First-principles data

## second transition state in the aqueous cleavage of the B-N bond of B(NH2)2-NHB(NH2)2 (a cluster model of boron nitride) by OH⁻, 3 further explicit waters, etchant at 1 mol/L, associative path; at this point: H transfer
B3LYP-D4/C-PCM results
length of the B–N bond to the leaving group: 1.596 Å
abs(ν_imag): 1075 cm^-1

## bare Ta(110), O atom (in C5H12AlO; bonded to C and Al, and to 2 Ta of the surface) of reacted AlMe2(OiPr) (split into C5H12AlO (on Ta) and H (on Ta)), coverage 0.81 per nm²
RPBE ΔSCF on r2SCAN+rVV10 geometries results
remark: not checked against measurements; other products may be lower
core-level O 1s binding-energy shift (relative to O bonded to C and Al in gaseous AlMe2(OiPr), after adding the adsorbate-free surface's work function): 0.14 eV

## dissociation of adsorbed CH3CH into CH3C* and H* on Al-terminated NiAl(100)
RPBE//rev-vdW-DF2 results
remark: not checked against measurements
surface reaction energy ΔE, each adsorbate in its own cell: 0.08 eV

## the reaction N2H4* → NH2NH* + H* on Ir(211) precovered with 9.1 NH per nm², 1.09 nm² cell
RPBE//rev-vdW-DF2 results
remark: the layer rearranges into a higher form than its reference, and a lower one may exist
Ea from the adsorbed reactant: 1.23 eV
reverse activation barrier from the separately adsorbed products: 0.81 eV
transition-state destabilization relative to the clean surface, both energies referenced to the gas (positive = less stable): 1.51 eV

## amorphous In-Ga-Zn oxide (In:Ga:Zn = 2:1:1), H atom (neighbours In at 1.87 Å (which has 5 O), In at 2.06 Å (4 O); nearest O at 2.58 and 2.61 Å) at an O vacancy holding one H (charge -1; as H on metal; the missing O was bonded to 3 In and 1 Zn; nearest metals In at 1.8 Å, In at 2.1 Å, Zn at 2.2 Å, In at 2.3 Å and Ga at 3.2 Å)
r2SCAN meta-GGA results
remark: such values missed their lab check, which had only other elements; a learned potential made the glass; it may ionize in a larger cell; metals trap two of the electrons, and in HSE06 such forms are almost never as stable as charge +1
²H QCC (C_Q): 0.038 MHz
EFG asymmetry parameter η: 0.46

## abstraction reaction WO2Cl2 + SiCl3 → WO2Cl + SiCl4 in the gas phase
transition-state theory with Eckart tunneling on PBE0-D3(BJ)//ωB97X-D3(BJ) results
remark: not checked against measurements; strong spin-orbit coupling is left out
log10 k at 100 °C (high-pressure limit, k in cm³ molecule⁻¹ s⁻¹): -17.2
log10 k at 200 °C (high-pressure limit, k in cm³ molecule⁻¹ s⁻¹): -16.9
log10 k at 300 °C (high-pressure limit, k in cm³ molecule⁻¹ s⁻¹): -16.6
log10 k at 400 °C (high-pressure limit, k in cm³ molecule⁻¹ s⁻¹): -16.4

## hydroxylated anatase TiO2(001), with 4.7 terminal OH per nm², surface Ti atom (bonded to 5 O, and to O of the adsorbate; 1.6 Å below the adsorbate-free surface's top heavy atom) beside intact adsorbed acetylacetone (enol), coverage 0.78 per nm²
r2SCAN ΔSCF on r2SCAN+rVV10 geometries results
remark: the real surface's full reconstruction is left out; less sure, as electrons probably drifted into a level that the hole pulls down; less sure for a transition metal in a compound
Ti 2p3/2 core-level shift with respect to the substrate line: 0.02 eV
relaxation contribution to the Ti 2p3/2 chemical shift with respect to the substrate peak: 0.11 eV

## zircon-type hafnium orthosilicate, silicon-on-hafnium antisite defect next to a silicon-on-hafnium antisite defect, charge -2, atom: O with 2 Si at 1.59 to 1.62 Å, 1.6 Å from the defect
PBEsol ΔSCF on r2SCAN geometries results
remark: such values missed their lab check
change in oxygen 1s binding energy from its perfect-crystal value: -0.39 eV

## gas-phase ligand exchange In(CH3)3 + Al(N(CH3)2)3 → In(N(CH3)2)(CH3)2 + Al(N(CH3)2)2(CH3)
PBE0-D3(BJ)//ωB97X-D3(BJ) results
remark: not checked against measurements
ΔrH(298 K): 33.8 kJ/mol

## SiGe:O (F-43m, N_O = 3.7×10²⁰ cm⁻³, 1.56% of Ge sites), ordered alloy, periodic array of neutral dopants, at the undoped r2SCAN lattice, site symmetry mm2, no spin-orbit coupling
r2SCAN meta-GGA results
remark: not checked against measurements
impurity scattering potential for electrons (rms matrix element times cell volume) at q = 0.57 Å⁻¹ and 0.04 eV from the conduction band edge: 10 eV Å³

## amorphous In-Ga oxide (In:Ga = 1:5), Ga atom (bonded to 4 O; 2.57 Å from the defect) at interstitial H (charge -1; as a hydroxyl; nearest metals Ga at 2.5 Å, Ga at 2.6 Å, Ga at 2.8 Å, Ga at 3.0 Å and Ga at 3.2 Å)
LAK on r2SCAN geometries results
remark: such values missed their lab check; a learned potential made the glass; metals trap two of the electrons, and in HSE06 such forms are almost never as stable as charge +1; includes a lasting rearrangement of the glass
NQCC C_Q for Ga-71: 23.8 MHz

## interstitial O in amorphous In-Ga-Zn oxide (In:Ga:Zn = 3:1:2), mean over sites
DD-PBE0 results
remark: a learned potential made the glass; not checked against measurements; it may sooner change its charge at most sites; a lower hop is often missed
lowest single-hop barrier (charge 0, the O-O bond passes to another pair of O): 1.43 eV

## (0001)-oriented AlN with three-quarters of a monolayer of fluorine atoms, referenced to the topmost aluminum layer, surface Al atom (bonded to F and 3 N; 1.8 Å below the adsorbate-free surface's top heavy atom) beside reacted ZnEt2 (split into C2H5Zn (on F) and C2H5 (on Al)), 1.00 nm⁻² coverage
PBEsol ΔSCF on r2SCAN+rVV10 geometries results
remark: its lab check passed, but had no case like this; the slab has an unscreened polarization field; the slab's own field lowers the top's lines by roughly 0.55 eV against the substrate's; its calibration, in a metal, may not carry over; other products may be lower
Al 2p3/2 binding energy (referenced to the vacuum level of the adsorbate-free surface, calibrated to one measured line): 79.83 eV

## non-crystalline In2O3, O atom (bonded to 3 In; 2.85 Å from the defect) at an O vacancy holding one H (charge +1; as H on metal; the missing O was bonded to 4 In; nearest metals In at 1.9 Å, In at 2.2 Å, In at 2.2 Å, In at 2.7 Å and In at 3.4 Å)
HSE06 on r2SCAN geometries results
remark: such values missed their lab check; a learned potential made the glass; the sign means little, as η is near 1
¹⁷O quadrupole coupling constant (C_Q): 4.77 MHz

## pristine copper (100) substrate, surface Cu atom (bonded to 8 Cu, and to Cl of the adsorbate; level with the adsorbate-free surface's top heavy atom; one of 6 alike) beside the adsorbed product of the step WCl5 → WCl4* + Cl*, 0.99 nm⁻² coverage
r2SCAN ΔSCF on r2SCAN+rVV10 geometries results
remark: its lab check passed, but had no case like this; may be in another magnetic state; the product may have lower forms
Cu 2p3/2 core-level binding energy relative to EF (calibrated against one experimental peak): 932.16 eV
Cu 2p3/2 core-level shift with respect to the substrate line: -0.64 eV
initial-state contribution to the substrate-referenced copper 2p3/2 binding-energy shift: -0.56 eV
relaxation contribution to the Cu 2p3/2 chemical shift with respect to the substrate peak: -0.08 eV

## ordered Hf0.5Zr0.5O2 [No. 7], strontium replacing hafnium next to fluorine replacing oxygen, polar orthorhombic phase, Hf and Zr in alternate (001) planes, charge 0, spin 1/2, on the O site with 2 Hf and 1 Zr at a mean 2.11 Å, about C1 symmetry, nucleus: Hf with 7 O at 2.01 to 2.25 Å, 2.19 Å from the atom with the most spin
HSE06 hybrid DFT results
remark: this charge is never the stable one; the defect's images may have set the spin's place
spin-up minus spin-down electron count in the atom's Voronoi cell: -0.020 electrons
PAW-sphere s spin population of the atom: -0.001 electrons
local p-channel spin population (PAW-sphere projection): -0.001 electrons
integrated d spin density inside the atomic PAW sphere: -0.019 electrons

## pristine (110) facet of Mo, ordered monolayer of the amine C6H7N (R-NH2 → RNH2*, R = phenyl)
BEEF-vdW on rev-vdW-DF2 geometries results
remark: not checked against measurements; a small difference, which magnifies errors; at one density or more, a ring has leant over, and binds through its carbons
incremental reaction energy per added molecule (3.58 → 4.09 nm⁻², negative if exothermic): -1.5 eV

## α-cristobalite SiO2(101) slab with single (Q3) silanols at a coverage of 4.9 nm⁻², O atom (in C12H14O3Y; bonded to 2 O) of the adsorbed product of the step O-Y(MeCp)2* + O3 → O-Y(MeCp)(MeCpO3)* (earlier: Y(MeCp)3 binds at O-H and loses MeCp as MeCpH), 0.61 nm⁻² coverage
r2SCAN on r2SCAN+rVV10 geometries results
remark: the product may have lower forms
atoms-in-molecules (AIM) charge on O in the ground state: -0.06 e

## single W impurity atom in a bond-switched amorphous SiO2 network at ordinary density, q = +1, cell-to-cell mean
r2SCAN+rVV10 on r2SCAN geometries results
remark: not checked against measurements; the glass is a bond-switching model; a lower path may be missing; an electronic state is unsure
migration barrier over 10 Å from the lowest-energy site: 2.29 eV

## a-InGaO (In:Ga = 1:2), O atom (neighbours Ga at 1.83 Å (which has 4 O), Ga at 1.84 Å (4 O), In at 2.46 Å (6 O); 2.91 Å from the defect) at an O vacancy (charge +1; the missing O was bonded to 3 Ga; nearest metals Ga at 1.6 Å, Ga at 1.8 Å, Ga at 2.1 Å, In at 3.1 Å and Ga at 3.6 Å)
LAK on r2SCAN geometries results
remark: a learned potential made the glass; it may ionize in a larger cell; this form is never the stable one in HSE06
integrated s spin density within the atom's PAW sphere: 0.007 electrons
l = 1 projected spin population in the atom's PAW augmentation sphere: 0.057 electrons

## InAs(110) clean surface, reaction InCl(g) → InCl* (adsorption of a growth species), 1.57 nm² supercell
ωB97M-V//r2SCAN+rVV10 results
remark: not checked against measurements
adsorption energy E_ads (negative if bound): -1.43 eV

## pristine cobalt (0001) substrate, surface Co atom (bonded to 9 Co, and to C of the adsorbate; 0.1 Å above the adsorbate-free surface's top heavy atom; one of 3 alike) beside the adsorbed product of the step NMe2* → NMe* + CH3* (earlier: NMe2 is adsorbed alone), 1.19 nm⁻² coverage
RPBE ΔSCF on r2SCAN+rVV10 geometries results
remark: its lab check passed, but had no case like this; its calibration, in a metal, may not carry over; the product may have lower forms; about the mean of a spin-split line
Co 2p3/2 core-level binding energy relative to EF (calibrated against one experimental peak): 778.16 eV

## bare C54-phase TiSi2(001), surface Si atom (bonded to Si and 4 Ti, and to Ti of the adsorbate; 0.1 Å below the adsorbate-free surface's top heavy atom; one of 2 alike) beside intact adsorbed TiBr4, 0.64 nm⁻² coverage
PBEsol ΔSCF on r2SCAN+rVV10 geometries results
remark: its lab check passed, but had no case like this; the thin slab distorts; the surface is metastable, as it has a lower form; partly dissociated, with a bond stretched by over 18%
Si 2p3/2 core-level binding energy relative to EF (calibrated against one experimental peak): 99.16 eV
Si 2p3/2 core-level shift with respect to the substrate line: 0.00 eV

## stibnite Sb2S3 [Pnma], interstitial Mo
r2SCAN+rVV10 with HSE06 band edges results
remark: a lower state may be missing; less sure for a partly filled d or f shell; an unsure finite-size correction
transition level (+4/+6) above Ev: 0.54 eV
transition level (+4/+6) below Ec: 1.29 eV

## PtS2-supported PtSSe layer (S-Pt-Se bottom to top) in the registry halfway between AbC AcB and AbC BaC, bottom-up stacking notation, uppercase anions, strained into a commensurate 1×1 cell
rev-vdW-DF2 results
remark: not checked against measurements; sensitive to the choice of valence shells
relative energy ΔE (reference: AbC AcB stacking): 28.46 meV per unit cell
interlayer spacing d (between the facing atomic planes): 2.887 Å

## H interstitial near the amorphous La2O3/amorphous SiO2 interface, layer: amorphous La2O3, distance from interface 1: 3.1 Å, bonded atoms: 1 La + 1 O (charge +1), 3 La (charge -1)
HSE06 hybrid DFT results
remark: one site in one model; this method missed its lab check
defect level (+1/-1) above EV of a-La2O3: 3.33 eV
E_CBM(a-La2O3) − ε(+1/-1): 1.39 eV
defect level (+1/-1) above EV of a-SiO2: 5.44 eV
E_CBM(a-SiO2) − ε(+1/-1): 2.03 eV

## 4H-SiC(0001), with one OH on each top Si atom, reaction O-H* + ZnEt2 → O-ZnEt* + C2H6 (first ligand exchange), 0.98 nm² cell
r2SCAN+rVV10 results
remark: on the hexagonally stacked one of this polytype's two terraces
highest occupied orbital energy E_HOMO of the reacted slab (vacuum level at zero, any gaseous product desorbed): -6.01 eV
energy of the slab's lowest unoccupied state relative to the vacuum level after reaction and removal of any gas-phase product: -3.24 eV
Δμz per cell (z outward, surface after the step minus surface before, any gaseous product removed): -0.11 e Å

## ZnInGaO4 [R3m], interstitial As, ordered model, charge +3
r2SCAN meta-GGA results
shortest As–O distance around As (×3): 1.82 Å
shortest As–Zn distance around As (×3): 2.54 Å

## diamond-cubic germanium [No. 227], substitutional phosphorus atom next to a substitutional bismuth atom, C_3v configuration in the 0 charge state, lattice constants fixed at measured values
DFT (PBEsol) results
mean bond length d_P–Ge from the defect P to its 3 nearest Ge atoms (64-atom host supercell, 1×1×1 k-mesh): 2.372 Å

## CoSi2 (cobalt disilicide) [No. 225], C atoms dispersed at random in the lattice interstices, defect-to-lattice-site ratio 2.9:100, initialized at the site selected by a machine-learned force field
r2SCAN on PBEsol geometries results
remark: the interstitials may not be on their most stable site; not fully relaxed
g(EF), electronic density of states per atom at the Fermi level: 0.24 states/(eV atom)

## H in the symmetric tilt Σ3(111)/[1-10] GB of fcc Al, energetically preferred site, 0.83 nm² of boundary area per solute atom
r2SCAN meta-GGA results
closest H-Al separation at the solute atom: 1.81 Å
net Bader charge of the H solute: -1.20 e
volume of the Voronoi polyhedron around the H solute: 9.2 Å^3

## a (101) superlattice of rutile TiO2 and SnO2, 1 and 3 cation planes in turn, stress-free, space group Pc
r2SCAN+rVV10 results
remark: not checked against measurements
calculated band gap: 2.38 eV